With PET-MAD-S 1.6 (machine-learned potential), we obtain for FNbSe2 (Amm2) an average volume per atom of 27.7 Å³/atom.